[a hydrogen-like model (on r2SCAN's band mass)] ZnAl2O4 spinel (Fd-3m), Si on Al's site (remark: a hydrogen-like estimate): dopant donor ionization energy EC − ED = 0.07 eV, deepest defect level measured from the nearest band edge = 0.07 eV